Calculated properties

| Formula | Space group | Method | N(E) within ~0.2 eV of E_F [states/eV per atom] | Direction-averaged ω_p [eV] | Bare in-plane plasma frequency ω_p,ab [eV] | Drude ħω_p (c-axis component) [eV] | Product of resistivity and electron mean free path, averaged over directions [10⁻¹⁶ Ω m²] | Basal-plane ρλ [10⁻¹⁶ Ω m²] |
|---|---|---|---|---|---|---|---|---|
| TaGaAs | P4/nmm, no. 129 | r2SCAN meta-GGA | 0.361 | 4.600 | 5.203 | 3.056 | 15.21 | 12.31 |